atomic N adsorbed as a layer on the Si-terminated (011) face of IrSi, axes b < a < c, 5.1 N atoms/nm² by r2SCAN+rVV10 on rescaled rev-vdW-DF2 geometries (remark: the same calculation in rev-vdW-DF2 missed its lab check on pure metals; the layer reconstructs the surface, and other reconstructions may be lower; metastable, as a structure with two adatoms bonded lies lower) -> E_ads per N atom vs. gas-phase NH3 − (3/2) H2, negative when exothermic 1.70 eV
atomic N adsorbed as a layer on the Si-terminated (021) face of ZrSi2, axes c < a < b, 9.8 N atoms/nm² by BEEF-vdW on rescaled rev-vdW-DF2 geometries (remark: the same calculation in rev-vdW-DF2 missed its lab check on pure metals; the layer reconstructs the surface, and other reconstructions may be lower) -> E_ads per N atom vs. gas-phase NH3 − (3/2) H2, negative when exothermic 0.02 eV